(110)-oriented Ta₄Mo₅ surface (#139), slab thickness = 13.6 Å; r²SCAN+SOC; work function φ 4.68 eV
(110)-oriented Nb₂VMo surface (#225), slab thickness = 4.5 Å; HSE; work function φ 4.50 eV